[HSE] beta-Si₃N₄ [P6₃/m], rhodium at the silicon position (Rh_Si), charge 0, spin 1/2, about Cs symmetry, nucleus: Rh with 4 N at 1.84 to 2.00 Å, part of the defect and with the most spin (remark: transition-metal guests' couplings missed their lab check; the orbital term is left out, and may be large): Fermi contact hyperfine coupling of ¹⁰³Rh = 31.9 MHz, anisotropic ¹⁰³Rh hyperfine constant b (A∥ = a + 2b) = 16.7 MHz
[HSE] 4H-SiC [P6₃mc], rhodium interstitial (Rhᵢ), 4H polytype, charge +2, spin 1/2, about Cs symmetry, nucleus: Rh with 6 C at 2.16 to 2.32 Å and 5 Si at 2.16 to 2.63 Å, part of the defect and with the most spin (remark: transition-metal guests' couplings missed their lab check; the orbital term is left out, and may be large): Fermi contact hyperfine coupling of ¹⁰³Rh = 40.7 MHz, anisotropic ¹⁰³Rh hyperfine constant b (A∥ = a + 2b) = -18.5 MHz